DFT results

PET-OMAD-S+D3(BJ) (machine-learned potential) predicts that Cd6S2Se3Te (P3m1) (remark: without LO-TO splitting) has a highest zone-center phonon of 295 cm-1.
PBE0 predicts that zircon-type LuVO4 (I41/amd) has a theoretical band gap of 5.21 eV. Measurements on it find a band gap of 3.8 eV (single crystal).
PET-MAD-S 1.6 (machine-learned potential) gives CaPb2PSb (#156) (remark: without LO-TO splitting) a highest zone-center phonon of 240 cm-1.
LDA gives TiMoS2Se2 (#156) (on the lattice of WMoS2Se2) a density of states within about 0.2 eV of the Fermi level of 0.288 states/eV per atom.